{"formula": "MgZrNb2O8", "sg": "P2", "case": "V substituting for Zr, 1 in 4", "xc": "DFT (PBEsol)", "theoretical maximum bandgap in the neighbourhood of the Fermi energy [eV]": 1.887, "theoretical energy of the lowest unoccupied state relative to the highest occupied state [eV]": 0.137}